We ran HSE06 on r2SCAN geometries on an O atom (bonded to 1 In, 2 Ga and 1 Zn at 1.87 to 2.30 Å) in amorphous phase of InGaZnO4 (3 K/ps quench) (melt-quench model no. 2, without defects) (remark: such values missed their lab check; a learned potential made the glass) and found that its ¹⁷O quadrupolar coupling constant C_Q is -4.04 MHz.